InGaS3 (Cc, monoclinic) by the Wannier-Mott model (on r2SCAN's masses and permittivity) (remark: by the Wannier-Mott model) → calculated exciton binding energy included in the optical gap 0.09 eV
ZnGaAlSe4 (I-4, tetragonal) by the Wannier-Mott model (on r2SCAN's masses and permittivity) (remark: by the Wannier-Mott model) → calculated exciton binding energy included in the optical gap 0.04 eV